Within r²SCAN, C at the asymmetric 52.2° grain boundary (3 -4 0)/(2 -11 10) (Σ75) in fcc Ir (lowest arrangement found, 3.61 solute atoms per nm²) is found to have a nearest-neighbour C–Ir spacing (minimum) of 1.94 angstrom, a mean QTAIM charge of the C solute atoms of -0.51 e and an average Voronoi volume of the C solute atoms of 11.2 Å^3.